Simulation summary

Compound	Symmetry	Case	Functional	Result
ZrPtSi	P-62m	-	DFT-PBEsol	bulk modulus B 197 GPa
W3Au	Pm-3n	+0.8% uniaxial strain along [111]	hybrid DFT (HSE06)	calculated band gap 0.00 eV
Cs3O4F	I4/mmm	-	v2-sregTM	electronic DOS in a window of about ±0.2 eV centered on the Fermi energy 1.589 states/eV per atom
Ag$_2$Ni	P-3m1	using the Pt$_2$Ni cell parameters	DFT (r2SCAN)	electronic DOS in a window of about ±0.2 eV centered on the Fermi energy 0.612 states/eV per atom; ⟨v$_F$⟩ 4.886 10⁵ m/s